C16H15N3O2S (space group No. 2) was studied in r2SCAN+rVV10, where its formation energy equals -0.1 eV atom⁻¹.

RbK2NpF6 (space group P21/c) was studied in r2SCAN shifted to the HSE06 gap, where its refractive index (589 nm, nearly ⊥ ab plane) equals 1.45, its refractive index along the b axis at 589 nm equals 1.45 and its index of refraction at 8° to the a-axis for a wavelength of 589 nm equals 1.48.

Within r2SCAN, Ba2Ti11O24 (space group P1) is found to have a mean atoms-in-molecules (AIM) basin volume for Ba of 25.6 Å³, a mean atoms-in-molecules (AIM) basin volume for Ti of 6.9 Å³ and a mean atoms-in-molecules (AIM) basin volume for O of 13.4 Å³.

Within r2SCAN+U, V2MoSiO6 (space group No. 1) is found to have a closest Si–O contact distance of 1.75 Å, a closest V–O contact distance of 1.93 Å and a closest Mo–O contact distance of 2.10 Å.